Simulation summary

formula & space group & functional & remark & highest optical phonon frequency at Γ [cm^-1] \\
\hline
Rh4Cu6NiRu & P-1 & PET-OMat-S (machine-learned potential) & without LO-TO splitting & 249 \\